Compound; Space group; Case; Method; Remark; Result
Sc6GeTe3S2; C2, #5; -; DFT-HSE06; -; ΔHf -1.5 eV atom⁻¹
PbSn5Te6; C2/m, #12; (0 1 0)-oriented surface, d_slab = 13.4 Å; DFT-r2SCAN; -; "avg. NN distance rNN 2.997 Å; separation of the film's two opposite outermost atomic planes 11.62 Å; separation of the closest pair of atoms 2.956 Å"
TiMo3; Fm-3m, #225; (1 1 0)-oriented surface, d_slab = 11.0 Å; DFT-PBEsol; -; surface energy γ 2.8 J m-2
Sr2MgGa2As4; C2/m, #12; -; DFT-r2SCAN; -; average distance d_avg from Sr to the 7 nearest atoms 3.265 Å
La6CoZn2; P-62m, #189; -; DFT (LDA); -; density of states N(E) averaged over approximately EF ± 0.4 eV 1.185 states/eV per atom
MoRu3Si2; -; (110)-oriented film, ~8 Å thick, indexed on the ordered crystal's axes; MS1; -; density of states N(E) averaged over approximately EF ± 0.2 eV 0.489 states/eV per atom
Fr2TaOCl5; I4mm, #107; (1 0 0)-oriented surface, d_slab = 14.2 Å; r²SCAN+D3(BJ)-ATM; doubtful: it includes the strain energy of another functional's geometry; surface energy γ 0.1 J m-2
MgCdZn2Se4; Cm, #8; -; MACE-MPA-0 (machine-learned potential); -; atomic volume 26 A^3/atom